Calculated properties

According to r2SCAN meta-GGA, the (01-12) surface of Mg13Ir3 (space group R-3c) (ending in half a plane of Mg over 2 Mg) has a surface energy γ of 1.01 J/m². According to r2SCAN+U+rVV10, CuMnCl4 (space group P2/m) has a saturation magnetic polarisation Js of 0.36 T and a Fermi-level spin polarization of 100 %. According to HSE06 hybrid DFT, the (101) face of dreyerite (BiVO4) (Bi-terminated, with 2 O beneath, from the bulk band edges) has an IP of 6.56 eV. According to HSE06 hybrid DFT, the (001) face of KZn(HPO4)(H2PO4)·H2O (space group P-1) (H-terminated, with H2O2 beneath, from the bulk band edges) has an E_vac − E_CBM of 1.64 eV. At the r2SCAN with HSE06 band edges level, Si on the Zn site (Si_Zn) in wurtzite-kesterite Ag2ZnSiS4 (remark: further charges may be stable) shows a luminescence band width at 300 K for capture of a hole by the defect with charge +1 of 0.52 eV. According to r2SCAN meta-GGA, the (001) face of Cu3V2O9(O2) (space group C2/m) (terminated by half a layer of O, with 2 O, V and O beneath, from the bulk band edges) has an E_vac − E_CBM of 7.01 eV. According to r2SCAN with HSE06 band edges, Y vacancy in γ-Y2Si2O7 (space group P21/c) has a zero-phonon line energy E_ZPL for capture of an electron by the defect with charge -2 of 3.89 eV, a Franck–Condon shift for electron capture at charge -2 of 1.45 eV, an average phonon energy ⟨ħω⟩ for electron trapping at a defect of charge -2 of 74 meV, a S (Huang–Rhys, lower bound) for e⁻ capture at q = -2 of 19.6, a classical electron capture barrier ΔEb (initial charge -2) of 1.03 eV and a luminescence band maximum for radiative capture of an electron by the defect with charge -2 of 2.44 eV. At the r2SCAN with HSE06 band edges level, Li on Zn's site in Mg4ZnO5 (space group C2/m) (remark: further charges may be stable) shows a (0/−) level relative to the valence band maximum of 0.78 eV and a (0/−) level's depth below the conduction band minimum of 4.62 eV. According to r2SCAN meta-GGA, the (0001) face of GaAlO3 (space group R32) (Ga-terminated, with 3 O beneath and, on the other side, Al-terminated, with 3 O beneath) has an averaged surface energy E_surf of 1.52 J/m², an occupied surface-state energy relative to the VBM of 0.20 eV, an energy of the lowest unoccupied surface state below the CBM of 0.37 eV and a mean surface stress (fxx + fyy)/2 (tension positive) of -3.5 N/m. According to r2SCAN meta-GGA, a self-localized electron in Zn2SiO4 (space group I-42d) (remark: no self-trapped carrier was found) has an E_trap of 0.00 eV. At the r2SCAN+rVV10 level, the (101) face of In3GaSb4 (space group I-42m) (terminated by half a layer of Sb, with In beneath, from the bulk band edges) shows an IP of 4.57 eV. At the r2SCAN meta-GGA level, the (401) face of MoSb2S (space group C2/m) (SbS-terminated, with Mo beneath) shows a work function of 4.53 eV. At the r2SCAN meta-GGA level, the (001) face of Sr2MgTeO6 (space group C2/m) (terminated by half a layer of Mg, with O beneath) shows a calculated forbidden gap width at the crystal surface of 2.99 eV. According to HSE06 hybrid DFT, a random solid solution of Ca2Ni0.75Co0.25WO6 (space group P2_1/c) has a calculated VBM–CBM gap of 3.68 eV. According to PBE0, a defect pair of a missing O atom and a missing La atom (v_O–v_La) in hexagonal La2O3 (space group P-3m1) has an Eb for (v_La–v_O)^- formed from v_La^3- + v_O^2+ (positive if bound) of 1.40 eV, an Eb for (v_La–v_O)^2- formed from v_La^3- + v_O^+ (positive if bound) of 0.65 eV and an Eb for (v_La–v_O)^3- formed from v_La^3- + v_O^0 (positive if bound) of -0.17 eV. According to r2SCAN meta-GGA, the (10-10) face of BiScWO6 (space group P-31c) (terminated by Sc (out of ScW), with 2 O, 2 O, W (out of ScW) and 2 O beneath) has a mean of the two principal surface stresses (tension positive) of -0.1 N/m.